Crystal  Theory  Transition-state Rh–O bond length for the bond being broken [angstrom]  Imaginary frequency of the transition state (magnitude, rigid slab) [cm-1]  Total net Bader charge of the adsorbed species in the TS geometry [e]  ZPE(TS) − ZPE(reactant state) [eV]
reaction RhO(EtCp)* → Rh(EtCp)* + O* on Rh(100)  rev-vdW-DF2  2.81  54  -0.93  -0.02